crystal, system, theory, remark, C 1s core-level shift (CLS) referenced to C with 3 H and one N as bonded neighbors in the free tris(dimethylamino)silane (3DMAS) molecule [eV]
α-cristobalite SiO2(101) with 4.9 single silanols per nm², "C atom (in C4H12N2Si; bonded to 3 H and N; one of 3 alike) of the adsorbed product of the step O-SiH(NMe2)2* + H → O-SiH(NMe2)(NMeCH2)* + H2 (earlier: SiH(NMe2)3 binds at O-H and loses NMe2 as HNMe2), coverage 0.61 per nm²", PBEsol ΔSCF on r²SCAN+rVV10 geometries, not checked against measurements; the product may have lower forms, 0.11